When gaseous RhCl3(CO) is calculated with PW6B95-D3(BJ)//ωB97X-D3(BJ), the ET − ES is 18.9 kJ mol⁻¹.